{"compound": "HfZr2Se2S4", "space_group": "P-3m1", "method": "HSE06", "calculated direct band gap [eV]": 1.43}
{"compound": "LiBeP", "space_group": "Pnma", "method": "HSE06", "calculated direct band gap [eV]": 2.54, "ρ_calc [g/cm3]": 2.12, "E_compound − E_competing phases [meV/atom]": 18, "measured": "LiBeP (anti-PbFCl type, P4/nmm): density 1.98 g/cm³"}
{"compound": "LuOF", "space_group": "F-43m", "method": "HSE06", "calculated direct band gap [eV]": 7.53}
{"compound": "wurtzite ZnS", "space_group": "P63mc", "method": "HSE06", "calculated direct band gap [eV]": 3.44, "measured": "band gap 3.91 eV (2H, 2 K, gap at Gamma)"}
{"compound": "LaYSi2Te6", "space_group": "R3", "method": "HSE06", "calculated direct band gap [eV]": 1.67}
{"compound": "K2Sc2GeTe5", "space_group": "R3m", "method": "HSE06", "calculated direct band gap [eV]": 2.03}
{"compound": "Tl5Br13", "space_group": "F23", "method": "HSE06", "calculated direct band gap [eV]": 2.09}
{"compound": "Ca2LuH7", "space_group": "P3m1", "method": "r²SCANh", "calculated direct band gap [eV]": 2.21, "ρ_calc [g/cm3]": 4.03, "E_compound − E_competing phases [meV/atom]": 36}
{"compound": "Mg3WN4", "space_group": "Pmn21", "method": "HSE06", "calculated direct band gap [eV]": 4.98}
{"compound": "FeHPO3", "space_group": "Pnma", "method": "HSE06", "calculated direct band gap [eV]": 4.31, "ρ_calc [g/cm3]": 3.77}
{"compound": "Cs2BaTa2O7", "space_group": "I4/mmm", "method": "HSE06", "calculated direct band gap [eV]": 3.97}
{"compound": "calcite-type gallium borate", "method": "r²SCAN0", "calculated direct band gap [eV]": 7.82, "ρ_calc [g/cm3]": 5.09, "E_compound − E_competing phases [meV/atom]": -33}
{"compound": "Fr4Sb2S5", "space_group": "P1", "method": "r²SCAN+rVV10", "calculated direct band gap [eV]": 2.23}
{"compound": "Sn3BrCl5", "space_group": "Amm2", "method": "HSE06", "calculated direct band gap [eV]": 3.63}
{"compound": "arsenic trioxide (As2O3)", "space_group": "Fdd2", "method": "HSE06", "calculated direct band gap [eV]": 4.64, "measured": "As2O3 (monoclinic, P21/c): band gap 4.0 eV"}
{"compound": "lead sesquioxide (Pb2O3)", "space_group": "P21/c", "method": "HSE06", "calculated direct band gap [eV]": 2.17}
{"compound": "ordered AuBr0.5Cl0.5", "space_group": "C2/m", "method": "HSE06", "calculated direct band gap [eV]": 2.74}
{"compound": "NaVTeO6", "space_group": "P21", "method": "HSE06", "calculated direct band gap [eV]": 3.18}
{"compound": "K2ThF6", "space_group": "I4/mmm", "method": "PBE0", "calculated direct band gap [eV]": 8.25, "ρ_calc [g/cm3]": 2.83, "E_compound − E_competing phases [meV/atom]": 136, "measured": "K2ThF6 (hexagonal, P-62m): density 4910 kg/m³"}
{"compound": "MgBe2F6", "space_group": "C2", "method": "PBE", "calculated direct band gap [eV]": 7.36}
{"compound": "NaCu3O4", "space_group": "P4/mmm", "method": "r2SCAN", "calculated direct band gap [eV]": 0.57}
{"compound": "CsNaSnSeS", "space_group": "Pnma", "method": "r²SCAN+rVV10", "calculated direct band gap [eV]": 0.45}
{"compound": "protactinium pentafluoride (PaF5)", "space_group": "P4/nbm", "method": "HSE06", "calculated direct band gap [eV]": 5.46}
{"compound": "copper iron selenide (CuFeSe2)", "space_group": "P-42m", "method": "r2SCAN", "calculated direct band gap [eV]": 0.86}